Simulation summary

| Formula | Space group | Case | Method | Remark | Median energy of the optical transitions [eV] |
|---|---|---|---|---|---|
| Ti2PtNiSi2 | R3m | +2.4% uniaxial strain along [11-20] | HSE06 | doubtful: the result may have an error that comes from the set-up or the analysis | 3.424 |